monoclinic ordered PtS<sub>0.5</sub>Te<sub>0.5</sub> in P2<sub>1</sub>/m, no. 11 by PET-OMAD-S (machine-learned potential) -> Hill-averaged shear modulus G<sub>H</sub> 27.59 GPa, Young's modulus (Voigt–Reuss–Hill average) 73.61 GPa
monoclinic ordered Sc<sub>0.5</sub>Ga<sub>0.25</sub>Al<sub>0.25</sub>N in Cm, no. 8 by SevenNet-l3i5 (machine-learned potential) -> Hill-averaged shear modulus G<sub>H</sub> 106.0 GPa, Young's modulus (Voigt–Reuss–Hill average) 270.7 GPa, maximum zone-centre vibrational frequency of the computational cell 681.6 cm⁻¹, energy relative to the composition-weighted average of Sc<sub>3</sub>AlN<sub>4</sub> and Ga<sub>3</sub>AlN<sub>4</sub> in their C2/m forms -6.039 meV per atom, Poisson's ratio (Voigt–Reuss–Hill average) 0.277, longitudinal wave speed c<sub>L</sub> in a polycrystal 8.454 km s⁻¹
monoclinic TiTaGe<sub>2</sub>Si<sub>2</sub> in C2, no. 5 by PET-OMAD-S (machine-learned potential) -> Hill-averaged shear modulus G<sub>H</sub> 107.1 GPa, Young's modulus (Voigt–Reuss–Hill average) 259.3 GPa, Poisson's ratio (Voigt–Reuss–Hill average) 0.211, longitudinal wave speed c<sub>L</sub> in a polycrystal 6.040 km s⁻¹, transverse wave speed c<sub>T</sub> in a polycrystalline solid 3.656 km s⁻¹, Debye temperature from elastic constants 489.3 K
Fe2CoNi in Imm2 by MEAM (force field) -> Hill-averaged shear modulus G<sub>H</sub> 71.07 GPa, Young's modulus (Voigt–Reuss–Hill average) 190.7 GPa, Poisson's ratio (Voigt–Reuss–Hill average) 0.342, longitudinal wave speed c<sub>L</sub> in a polycrystal 5.959 km s⁻¹, transverse wave speed c<sub>T</sub> in a polycrystalline solid 2.922 km s⁻¹, Debye temperature from elastic constants 433.6 K
monoclinic ordered Cd<sub>0.2</sub>Mg<sub>0.6</sub>Hg<sub>0.2</sub>S<sub>0.8</sub>Te<sub>0.1</sub>Se<sub>0.1</sub> in Pm, no. 6 by MACE-MPA-0 (machine-learned potential) -> Hill-averaged shear modulus G<sub>H</sub> 15.63 GPa, Young's modulus (Voigt–Reuss–Hill average) 42.27 GPa, maximum zone-centre vibrational frequency of the computational cell 356.2 cm⁻¹, energy relative to the composition-weighted average of Cd<sub>2</sub>Hg<sub>8</sub>S<sub>8</sub>TeSe and Cd<sub>2</sub>Mg<sub>8</sub>S<sub>8</sub>TeSe in their Pm forms -1.222 meV per atom
BaTeS2 in P-421m by SevenNet-0 (machine-learned potential) -> Hill-averaged shear modulus G<sub>H</sub> 5.95 GPa, Young's modulus (Voigt–Reuss–Hill average) 16.61 GPa, elastic tensor component C<sub>11</sub> 42.77 GPa, elastic tensor component C<sub>12</sub> 26.27 GPa, elastic tensor component C<sub>13</sub> 15.40 GPa, elastic tensor component C<sub>33</sub> 40.70 GPa
monoclinic ordered CuIn<sub>0.5</sub>Al<sub>0.5</sub>O<sub>2</sub> in C2/m, no. 12 by LDA -> Hill-averaged shear modulus G<sub>H</sub> 56.48 GPa, Young's modulus (Voigt–Reuss–Hill average) 152.8 GPa, Poisson's ratio (Voigt–Reuss–Hill average) 0.353, longitudinal wave speed c<sub>L</sub> in a polycrystal 6.392 km s⁻¹, transverse wave speed c<sub>T</sub> in a polycrystalline solid 3.048 km s⁻¹
Y5Sc3In4N12 in I-4m2 by MACE-MPA-0+D3(BJ) (machine-learned potential) -> Hill-averaged shear modulus G<sub>H</sub> 118.4 GPa, Young's modulus (Voigt–Reuss–Hill average) 290.2 GPa, maximum zone-centre vibrational frequency of the computational cell 549.9 cm⁻¹, energy relative to the composition-weighted average of Sc<sub>2</sub>InN<sub>3</sub> and Y<sub>2</sub>InN<sub>3</sub> in their P4/mmm forms 25.75 meV per atom, Poisson's ratio (Voigt–Reuss–Hill average) 0.226, longitudinal wave speed c<sub>L</sub> in a polycrystal 7.256 km s⁻¹
trigonal ordered Sc<sub>0.5</sub>Al<sub>0.5</sub>Hf<sub>0.5</sub>Zr<sub>1.5</sub>N in P3m1, no. 156 by SevenNet-l3i5 (machine-learned potential) -> Hill-averaged shear modulus G<sub>H</sub> 49.59 GPa, Young's modulus (Voigt–Reuss–Hill average) 132.3 GPa, maximum zone-centre vibrational frequency of the computational cell 445.3 cm⁻¹, energy relative to the composition-weighted average of ScHf<sub>4</sub>AlN<sub>2</sub> and ScZr<sub>4</sub>AlN<sub>2</sub> in their P-6m2 forms -8.553 meV per atom
InSbSeTe2 in R3m by MACE-MPA-0+D3(BJ) (machine-learned potential) -> Hill-averaged shear modulus G<sub>H</sub> 13.90 GPa, Young's modulus (Voigt–Reuss–Hill average) 36.15 GPa, elastic tensor component C<sub>11</sub> 61.47 GPa, elastic tensor component C<sub>12</sub> 30.52 GPa, elastic tensor component C<sub>13</sub> 20.77 GPa, elastic tensor component C<sub>33</sub> 29.65 GPa
orthorhombic VTaNbC<sub>3</sub> (vanadium tantalum niobium carbide) in Imm2, no. 44 by PET-MAD-S 1.6 (machine-learned potential) -> Hill-averaged shear modulus G<sub>H</sub> 156.2 GPa, Young's modulus (Voigt–Reuss–Hill average) 383.5 GPa, Poisson's ratio (Voigt–Reuss–Hill average) 0.228, longitudinal wave speed c<sub>L</sub> in a polycrystal 6.830 km s⁻¹, transverse wave speed c<sub>T</sub> in a polycrystalline solid 4.055 km s⁻¹, Debye temperature from elastic constants 610.3 K
trigonal Ba<sub>2</sub>Sr<sub>3</sub>Ta<sub>2</sub>Nb<sub>2</sub>O<sub>15</sub> in P3m1, no. 156 by SevenNet-l3i5+D3(BJ) (machine-learned potential) -> Hill-averaged shear modulus G<sub>H</sub> 28.32 GPa, Young's modulus (Voigt–Reuss–Hill average) 78.88 GPa, maximum zone-centre vibrational frequency of the computational cell 847.9 cm⁻¹